Simulation summary

## LiTiNO (Pmmn, #59)
GGA-PBEsol results
lattice constant a: 2.948 Å
lattice constant b: 4.049 Å
lattice constant c: 6.011 Å
density: 3.925 g/cm³
mean distance to the nearest neighbour: 2.009 Å

## BaPtSO6 (P312)
r2SCAN meta-GGA results
lowest optical phonon at the zone centre (negative if imaginary): 91.97 cm⁻¹
mean electronic relative permittivity: 4.294
long-wavelength refractive index (mean over directions): 2.072
birefringence (extraordinary less ordinary index): -0.408

## Pb₂SnSTe₂ (P3m1, #156), at 3 gigapascals
HISS results
volume: 29.1 Å³/atom

## Hf₂TaNbS₄Se₄ (C2/m, #12)
DFT-LDA results
density of states within about 0.4 eV of the Fermi level: 0.428 states/eV per atom

## Ba₂Sb₂O₅ (P2₁/c, #14)
GGA-PBEsol results
shear modulus (Hill average): 28.08 GPa
Young's modulus (Hill average): 72.87 GPa
highest zone-centre vibration of the computed cell: 627.8 cm⁻¹
Poisson's ratio (Hill average): 0.297
longitudinal speed of sound in a polycrystal: 3.914 km/s
transverse speed of sound in a polycrystal: 2.102 km/s

## intermetallic La₂InGa (P4/mmm, #123)
r2SCAN meta-GGA results
density of states within about 0.2 eV of the Fermi level: 0.507 states/eV per atom
mean Fermi velocity: 3.964 10⁵ m/s
Drude plasma energy (mean over directions): 3.345 eV
Drude plasma energy (in the basal plane): 3.374 eV
Drude plasma energy (along c): 3.288 eV
resistivity times mean free path, ρλ (mean over directions): 25.79 10⁻¹⁶ Ω m²

## AuCuF6 (R-3)
PET-MAD-S 1.6 (machine-learned potential) results
shear modulus (Hill average): 18.33 GPa
Young's modulus (Hill average): 44.43 GPa
elastic constant C11: 43.24 GPa
elastic constant C12: -0.34 GPa
elastic constant C13: 31.14 GPa
elastic constant C33: 80.46 GPa

## γ-triphosphorus pentanitride, at 4 gigapascals
PET-OMat-S (machine-learned potential) results
mean lattice thermal conductivity at 300 K: 80.12 W/(m K)
mean lattice thermal conductivity at 300 K with a single isotope of each element: 80.29 W/(m K)

## AlB2-type ZrB2 (P6/mmm)
HSE12+SOC results
calculated band gap: 0.00 eV

## calcium metaplumbate (R-3, #148), in the unit cell of CaSnO₃
DFT-LDA results
mean electronic relative permittivity: 4.486
long-wavelength refractive index (mean over directions): 2.118
birefringence (extraordinary less ordinary index): -0.121

## Ge₅Sb₃ (Pm-3m, #221)
HSE06 hybrid DFT results
remark: doubtful: the cell and its end members may not have kept one structure
energy of mixing from Sb and Ge in the R-3m structure: 86.58 meV/atom

## tantalum gallium carbide Ta₂GaC (R-3m, #166)
HSE03+SOC results
remark: doubtful: it includes the strain energy of another functional's geometry
energy relative to the R3m structure: 105.2 meV/atom

## calcium peroxide (Immm, #71)
AFQMC results
cohesive energy: 4.586 eV/atom

## Ge₂Si (I4₁/amd, #141), -1% (110) biaxial strain
r2SCAN meta-GGA results
lattice constant a: 3.948 Å
lattice constant c: 16.55 Å
density: 4.465 g/cm³
mean distance to the nearest neighbour: 2.394 Å
shortest distance from Si to its first shell of neighbours: 2.394 Å
longest distance from Si to its first shell of neighbours: 2.394 Å

## molybdenum triselenide (P6₃22, #182)
SG4 results
density of states within about 0.2 eV of the Fermi level: 0.750 states/eV per atom

## cadmium zinc germanide CdZnGe (Cmcm, #63)
AM05 results
remark: doubtful: the cell's symmetry or starting geometry may have kept it from a lower structure; without LO-TO splitting
top optical phonon: 228 cm-1

## CaCuSi2 (P63/mmc)
r2SCAN+rVV10 results
remark: doubtful: the k-mesh, or the interpolation on it, may be too coarse
density of states within about 0.2 eV of the Fermi level: 0.261 states/eV per atom

## KAgMgSeS (P-1, #2)
r2SCAN+D3(BJ) results
remark: doubtful
hole mass (harmonic mean over directions): 0.716 m_e

## Ge₃Bi₂Se₂Te₄ (R3m, #160)
rVV10 results
energy of formation: -0.16 eV/atom

## BaSr₃SbBr₅ (Imm2, #44), -0.8% (010) biaxial strain
r2SCAN meta-GGA results
energy relative to the unstrained cell: 0.807 meV/atom
mean in-plane stress, positive in tension: -0.432 GPa

## cesium rubidium copper phosphide Cs₃RbCu₂P₂ (Pm, #6)
r2SCAN meta-GGA results
lattice constant a: 6.342 Å
lattice constant b: 6.233 Å
lattice constant c: 6.980 Å
density: 4.345 g/cm³
mean distance to the nearest neighbour: 2.893 Å
β of the conventional cell: 111.2 °

## intermetallic SrCuIn₂Sn (I4mm, #107)
r2SCAN+rVV10 results
density of states within about 0.2 eV of the Fermi level: 0.241 states/eV per atom

## potassium silver gold hydride K₂AgAuH₆ (I4/mmm, #139)
DD-r2SCANH results
calculated band gap: 3.12 eV

## sodium gallium sulfide NaGaS₂ (P-3m1, #164)
HSE06 hybrid DFT results
calculated band gap: 2.57 eV

## yttrium gold silicide YAu₂Si₂ (I4/mmm, #139)
GGA-PBEsol results
volume: 18.0 Å³/atom

## HfGeO4 (I41/amd)
RPA@r2SCAN results
energy of formation: -2.83 eV/atom

## tantalum vanadium carbide TaVC (P31m, #157)
SevenNet-0 (machine-learned potential) results
lowest optical phonon at the zone centre (negative if imaginary): 86.87 cm⁻¹

## PtGe (R-3m)
TM results
density of states within about 0.2 eV of the Fermi level: 0.339 states/eV per atom
mean Fermi velocity: 10.25 10⁵ m/s

## SrGe₅Te₆ (C2/m, #12)
HSE06 hybrid DFT results
volume: 28.9 Å³/atom

## intermetallic Ni₂Cu₂InSn (I4mm, #107)
vdW-DF2 results
energy of formation: 0.02 eV/atom

## Cd₃Zn₃SeTe₅ (P3m1, #156)
HSE06 hybrid DFT results
remark: without LO-TO splitting
top optical phonon: 218 cm-1

## Mg3MoP4 (Pmn21), -1% uniaxial strain along [100]
HSE06 hybrid DFT results
lowest optical phonon at the zone centre (negative if imaginary): 57.69 cm⁻¹